Calculations on the (100) face of YCuBi₂ (P4/nmm) (film 6.7 angstroms in thickness) with r²SCAN+D3(BJ) yield a density of states within about 0.2 eV of the Fermi level of 0.488 states/eV per atom.
Calculations on the (010) face of TiW₂NbO₈ (Cmm2) (film 10.3 angstroms in thickness) with PBEsol yield a density of states within about 0.2 eV of the Fermi level of 0.477 states/eV per atom.
With HSE06, we obtain for Nb4GaC2P (P-6m2) a density of states within about 0.2 eV of the Fermi level of 0.309 states/eV per atom.
With r2SCAN, we obtain for the (101) face of NaPoSe₂ (I4₁/amd) (film 10.7 angstroms in thickness) a density of states within about 0.2 eV of the Fermi level of 0.157 states/eV per atom.
Calculations on the (010) face of Sr₃Al₂Ge₂ (Immm) (film 7.2 angstroms in thickness) with HISS yield a density of states within about 0.2 eV of the Fermi level of 0.457 states/eV per atom.
Calculations on the (101̄0) face of Mg₆Rh₂Pd (P3̄m1) (film 7.8 angstroms in thickness) with WC yield a density of states within about 0.2 eV of the Fermi level of 0.421 states/eV per atom.
Calculations on the (001) surface of Ti8Al (I4/mmm) (7.9 Å film) with vdW-DF3-opt2 yield a density of states within about 0.2 eV of the Fermi level of 1.606 states/eV per atom.
With r2SCAN, we obtain for a (001) film of BaMg₂Au (roughly 13 angstroms thick, using the ordered phase's crystallographic axes) a density of states within about 0.2 eV of the Fermi level of 0.514 states/eV per atom.